r²SCAN+rVV10 gives initially bare ZrN(100), after adsorbing 7.2 S per nm² (0.84 nm² cell) (remark: a rebuilt layer, which a real surface needn't reach; from a provisional projection; the slab may be too thin) a mean S-Zr ICOHP for added sulfur bonded to 3 Zr of -3.52 eV and a mean S-Zr bond order (ICOBI) for added S bonded to 3 Zr of 0.67.